Simulation summary

Task: estimate the HSE result for a Rh_Hf center in HfO2 (Pca21).
Answer: distance from the Rh atom to its nearest neighbour, O (charge -5) 2.05 Å and displacement of the Rh atom from the lattice site (charge -5) 1.25 Å

Task: estimate the r²SCAN result for a Rh_Hf center in ZrHfO4 (Cmmm).
Answer: distance from the Rh atom to its nearest neighbour, O (charge +2) 1.94 Å, displacement of the Rh atom from the lattice site (charge +2) 0.00 Å, distance from the Rh atom to its nearest neighbour, O (charge -1) 2.07 Å, displacement of the Rh atom from the lattice site (charge -1) 0.00 Å, distance from the Rh atom to its nearest neighbour, O (charge -2) 2.10 Å and displacement of the Rh atom from the lattice site (charge -2) 0.00 Å